Calculated properties

amorphous SiO2 surface with 1.4 free OH/nm², etch step (*O)3Si(OH) + HF(g) + HF(g) → (*O)3SiF + HF(g) + H2O(g) (HF replacing OH, with a second HF as the proton's relay), surface Si with pre-reaction bonds to O of 1.62, 1.64, 1.64 and 1.66 Å, of which the 1.62 Å one breaks, lateral cell area 1.45 nm²
functional: HSE06-D3(BJ)//r2SCAN+rVV10
remark: not checked against measurements; one patch of a glass that a learned potential made; one site of one small amorphous model; the surface is metastable, as it has a lower form
coadsorption energy E_coads of both reactant molecules (negative = bound): -0.89 eV

gas-phase reaction TeMe(SMe) → TeMe + SMe
functional: PBE0-D3(BJ)
remark: not checked against measurements; spin-orbit coupling is treated only roughly
DH_298 (bond dissociation enthalpy): 210.4 kJ mol⁻¹
molar reaction entropy Δ_rS_m at 298 K and 1 bar: 143 J/(mol K)